Zr₂Ru₄SnGe (zirconium ruthenium tin germanide) (space group #166) | DFT (r2SCAN) | formation energy -0.6 eV/atom
V₆Si₄O₁₇ (space group #1) | r2SCAN+U | formation energy -2.8 eV/atom
GaRb₂CsOS₂ (space group #14) | DFT (r2SCAN) | formation energy -1.5 eV/atom
V₆Mg₄N₁₂Te (space group #217) | DFT (r2SCAN) | formation energy -1.0 eV/atom